First-principles data

Q: What does HSE06 give for a Sc substitutional on Si next to a Ga substitutional on Si in 4H-silicon carbide (in its lowest form at each charge) (remark: the spin is unsure; not checked against measurements)?
A: The thermodynamic transition level ε(0/-1) relative to the valence band maximum at a hydrostatic volumetric strain of -1.5% is 0.373 eV, the thermodynamic transition level ε(0/-1) relative to the valence band maximum at a hydrostatic volumetric strain of +1.5% is 0.349 eV, the CTL (0/-1) referenced to the valence band edge, -2% in-plane biaxial strain on (001) is 0.321 eV, the CTL (0/-1) referenced to the valence band edge, +2% in-plane biaxial strain on (001) is 0.243 eV, the thermodynamic transition level (0/-1) relative to the valence band maximum, uniaxial stress along [100] giving -1% strain, energetically preferred orientation is 0.301 eV and the thermodynamic transition level (0/-1) relative to the valence band maximum, uniaxial stress along [100] giving +1% strain, energetically preferred orientation is 0.317 eV.